intermediate that forms as the OH⁻ ion splits the Ge–O bond of an aqueous Ge(OH)3-OGe(OH)3 cluster used to model GeO2, 6 further explicit waters, etchant at 1 mol/L, associative path; at this point: adduct; B3LYP-D4/C-PCM; Ge(central)–O(leaving) bond length: 1.835 Å
second intermediate in the aqueous cleavage of the Ge-O bond of GeF3-OSi(OH)3 (a cluster model of a silicate of Ge) by HF with H3O⁺, 3 further explicit waters, etchant at 1 mol/L, its parts already together, associative path; at this point: adduct; B3LYP-D4/C-PCM; Ge(central)–O(leaving) bond length: 1.806 Å
the second transition state in the aqueous cleavage of the Ge-O bond of Ge(GeH3)(OH)2-OGeH3 (a cluster model of germanium's native oxide) by HF with H3O⁺, 3 further explicit waters, etchant at 1 mol/L, its parts already together, associative path; at this point: H transfer; B3LYP-D4/C-PCM; Ge(central)–O(leaving) bond length: 2.215 Å; magnitude of the imaginary vibrational frequency: 465 1/cm
second transition state in the aqueous cleavage of the Ge-O bond of Ge(OH)3-OSiH3 (a cluster model of SiGe's oxide) by HF2⁻, no further explicit waters, etchant at 1 mol/L, associative path; at this point: Ge-O breaks and H transfer; B3LYP-D4/C-PCM; Ge(central)–O(leaving) bond length: 2.483 Å; magnitude of the imaginary vibrational frequency: 53 1/cm